First-principles data

| formula | symmetry | case | method | calculated energy band gap [eV] |
|---|---|---|---|---|
| In<sub>2</sub>Sc<sub>3</sub>N<sub>5</sub> | C2/m | -0.75% uniaxial strain along [001] | PBE | 1.44 |